{"compound": "Mo3CrN4", "space_group": "C2/m", "method": "LDA", "net spin moment [μB per atom]": 0.00}